crystal & system & functional & ⁹Be Fermi contact parameter [MHz] & ⁹Be anisotropic hyperfine parameter b (A∥ = a + 2b) [MHz] & beryllium-9 nuclear quadrupole coupling constant (NQCC) [MHz] & ηQ & net spin within the atom's Voronoi cell [electrons] & s contribution to the site's PAW-sphere spin magnetisation [electrons] \\
\hline
β-gallium oxide & Be_{Ga}–Al_{Ga} complex, charge +1, spin 1, on the Ga site with 4 O at a mean 1.84 Å and the Ga site with 6 O at a mean 2.00 Å, about C1 symmetry, nucleus: Be with 4 O at 1.59 to 1.80 Å, part of the defect, 1.8 Å from the atom with the most spin & HSE06 & 3.06 & 0.62 & -0.97 & 0.84 & -0.014 & -0.005 \\